With HSE06, we obtain for Sc6InN7 (I4/mmm) a formation enthalpy of -1.74 eV atom⁻¹.

With r²SCAN+D3(BJ)-ATM, we obtain for YTiNO2 (I2_12_12_1) a formation enthalpy of -3.01 eV atom⁻¹.

Calculations on NbRuSb half-Heusler with rSCAN yield a formation enthalpy of -0.53 eV atom⁻¹.

Calculations on MnPt3Ga2 (P-3m1) with HSE06 (remark: not the ground state) yield a formation enthalpy of -0.78 eV atom⁻¹.

With rev-vdW-DF2, we obtain for Ta3Mo2WB6 (C2) (remark: doubtful: it includes the strain energy of another functional's geometry) a formation enthalpy of -0.65 eV atom⁻¹.

Calculations on K2MgGeS4 (I-42m) with rev-vdW-DF2 yield a formation enthalpy of -1.18 eV atom⁻¹.

Calculations on In3SnPb2Sb3 (R3) with MACE-MPA-0 (machine-learned potential) yield a formation enthalpy of 0.01 eV atom⁻¹.

With LDA, we obtain for CaLaAuGa (F-43m) a formation enthalpy of -0.67 eV atom⁻¹.

With PBEsol, we obtain for Sb3S2 (R-3m) a formation enthalpy of -0.10 eV atom⁻¹.

With PBEsol, we obtain for MnCuAl2 (P4/mmm) a formation enthalpy of -0.24 eV atom⁻¹.

With SOGGA, we obtain for Ir7Zn (Fm-3m) a formation enthalpy of -0.02 eV atom⁻¹.

With PBEsol, we obtain for WRuRhPt (Pmmm) a formation enthalpy of -0.20 eV atom⁻¹.